Crystal, Space group, Theory, Remark, Result, measured
Hf4Ta2NbC7, C2/m, r²SCAN, -, density 12.56 g/cm³; mean distance to the nearest neighbour 2.259 Å; lattice constant a 10.70 Å; lattice constant b 3.219 Å; lattice constant c 9.663 Å; β of the conventional cell 95.80 °, -
Lu3ScHfN4, Cm, r²SCAN, -, density 10.53 g/cm³; mean distance to the nearest neighbour 2.227 Å; lattice constant a 10.37 Å; lattice constant b 4.702 Å; lattice constant c 7.321 Å; β of the conventional cell 134.7 °, -
Ti4Cu2AlPt3, Amm2, GGA-PBEsol, -, density 10.73 g/cm³; mean distance to the nearest neighbour 2.660 Å; lattice constant a 3.914 Å; lattice constant b 3.909 Å; lattice constant c 18.82 Å; mean distance from Al to its 12 nearest neighbours 2.729 Å, -
Cu4Si2TeSe5, P1, HSE, -, density 5.270 g/cm³; mean distance to the nearest neighbour 2.343 Å; lattice constant a 6.741 Å; lattice constant b 6.827 Å; lattice constant c 6.882 Å; mean distance from Se to its 4 nearest neighbours 2.409 Å, -
Bi3CuGeSe7, P63, r²SCAN, -, density 6.813 g/cm³; mean distance to the nearest neighbour 2.482 Å; lattice constant a 10.90 Å; lattice constant c 6.235 Å; mean distance from Ge to its 4 nearest neighbours 2.369 Å, -
Sr4NiPd3In4, Pm, r²SCAN, -, density 6.695 g/cm³; mean distance to the nearest neighbour 2.913 Å; lattice constant a 7.592 Å; lattice constant b 4.562 Å; lattice constant c 8.505 Å; β of the conventional cell 90.33 °, -
In2FeRuGa2, Amm2, GGA-PBEsol, -, density 9.041 g/cm³; mean distance to the nearest neighbour 2.532 Å; mean distance from Ru to its 14 nearest neighbours 2.913 Å; mean distance from Fe to its 14 nearest neighbours 2.917 Å, -
Ta2MoZn2, P4/mbm, r²SCAN, doubtful, density 12.43 g/cm³; mean distance to the nearest neighbour 2.496 Å, -
In3AlP2Sb2, Cmm2, r²SCAN, -, density 4.897 g/cm³; mean distance to the nearest neighbour 2.554 Å; lattice constant a 8.608 Å; lattice constant b 8.687 Å; lattice constant c 6.138 Å; mean distance from Sb to its 4 nearest neighbours 2.747 Å, -
Np2AsP, P4/mmm, GGA-PBEsol, -, density 12.43 g/cm³; mean distance to the nearest neighbour 2.930 Å; mean distance from As to its 8 nearest neighbours 2.930 Å; mean distance from P to its 8 nearest neighbours 2.930 Å, -
Sc5Sb3PSe, Cm, r²SCAN, -, density 5.014 g/cm³; mean distance to the nearest neighbour 2.749 Å; lattice constant a 12.66 Å; lattice constant b 5.727 Å; lattice constant c 8.992 Å; β of the conventional cell 134.7 °, -
BaMnAlIn2, P4/mmm, r²SCAN, -, density 6.005 g/cm³; mean distance to the nearest neighbour 2.677 Å; mean distance from Al to its 2 nearest neighbours 2.404 Å; mean distance from In to its 2 nearest neighbours 2.540 Å, -
Ag3TeSe2SF, Cm, r²SCAN, -, density 5.375 g/cm³; mean distance to the nearest neighbour 2.391 Å; lattice constant a 9.119 Å; lattice constant b 7.896 Å; lattice constant c 5.757 Å; β of the conventional cell 100.3 °, -
AlIn3N4, Pm-3m, HSE, -, density 7.636 g/cm³; mean distance to the nearest neighbour 2.265 Å; lattice constant a 4.530 Å; mean distance from In to its 6 nearest neighbours 2.265 Å; mean distance from Al to its 6 nearest neighbours 2.265 Å, -
Co3IrIn8, P422, GGA-PBEsol, -, density 9.591 g/cm³; mean distance to the nearest neighbour 2.658 Å; lattice constant a 6.289 Å; lattice constant c 5.636 Å; mean distance from Ir to its 10 nearest neighbours 2.745 Å; mean distance from Co to its 10 nearest neighbours 2.701 Å, -
Zr2O2TeS, Cm, r2SCAN+D3(BJ), -, density 5.684 g/cm³; mean distance to the nearest neighbour 2.317 Å; lattice constant a 20.66 Å; lattice constant b 3.578 Å; lattice constant c 6.195 Å; β of the conventional cell 107.3 °, -
ZnCdGe2P2As2, C2, GGA-PBEsol, -, density 4.985 g/cm³; mean distance to the nearest neighbour 2.397 Å; lattice constant a 8.005 Å; lattice constant b 11.07 Å; lattice constant c 5.641 Å; β of the conventional cell 134.6 °, -
Te4O6Cl3F, P1, HSE06+D3, -, density 4.327 g/cm³; mean distance to the nearest neighbour 1.995 Å; lattice constant a 5.469 Å; lattice constant b 6.741 Å; lattice constant c 8.183 Å; mean distance from F to its nearest neighbour 1.948 Å, -
CuAgZnSnS4, P21, r²SCAN, -, density 4.681 g/cm³; mean distance to the nearest neighbour 2.327 Å; lattice constant a 6.822 Å; lattice constant b 6.490 Å; lattice constant c 7.751 Å; β of the conventional cell 90.35 °, -
InAl4AsSbP3, Cm, HSE, -, density 3.623 g/cm³; mean distance to the nearest neighbour 2.427 Å; lattice constant a 21.05 Å; lattice constant b 4.042 Å; lattice constant c 5.732 Å; β of the conventional cell 105.6 °, -
In2AlGa3N6, Pm, HSE, -, density 6.118 g/cm³; mean distance to the nearest neighbour 1.956 Å; lattice constant a 4.602 Å; lattice constant b 3.266 Å; lattice constant c 9.929 Å; β of the conventional cell 90.04 °, -
ZrSn3Te8, P2/m, rev-vdW-DF2, -, density 6.423 g/cm³; mean distance to the nearest neighbour 2.952 Å; lattice constant a 9.452 Å; lattice constant b 4.136 Å; lattice constant c 9.935 Å; β of the conventional cell 102.2 °, -
Sc2CrCo3, C2/m, GGA-PBEsol, -, density 6.618 g/cm³; mean distance to the nearest neighbour 2.505 Å; mean distance from Cr to its 8 nearest neighbours 2.566 Å, -
Ba2GeO4, P21/m, HSE, -, density 5.362 g/cm³; mean distance to the nearest neighbour 2.016 Å; lattice constant a 5.930 Å; lattice constant b 6.095 Å; lattice constant c 7.483 Å; β of the conventional cell 109.6 °, "Ba2GeO4 (orthorhombic, Pnma): density = 5.71 g/cm³"